Calculated properties

Within HSE, a substitutional tin impurity complexed with a substitutional aluminum impurity in C in #227 (charge 0, spin 1/2, about Cs symmetry, nucleus: C with 4 C at 1.48 to 1.59 Å, 2.3 Å from the atom with the most spin, mean of 2 alike) is found to have an isotropic ¹³C hyperfine coupling a of 33.3 MHz, an axial ¹³C hyperfine coupling b (A∥ = a + 2b) of 1.88 MHz, a net spin on the atom (in its Voronoi cell) of 0.020 electrons, a net s spin on the atom (in its PAW sphere) of 0.005 electrons and a net p spin on the atom (in its PAW sphere) of 0.008 electrons.
Phosphorus at the silicon position complexed with phosphorus at the carbon position in 4H-SiC (4H polytype, charge +1, spin 1/2, on the hexagonal site of C and the quasi-cubic site of Si, about Cs symmetry, nucleus: C with 1 P at 1.80 Å and 3 Si at 1.90 to 1.91 Å, 1.8 Å from the atom with the most spin) was studied in HSE (remark: this charge is never the stable one), where its isotropic ¹³C hyperfine coupling a equals 63.7 MHz, its axial ¹³C hyperfine coupling b (A∥ = a + 2b) equals 1.29 MHz, its net spin on the atom (in its Voronoi cell) equals 0.035 electrons, its net s spin on the atom (in its PAW sphere) equals 0.008 electrons and its net p spin on the atom (in its PAW sphere) equals 0.003 electrons.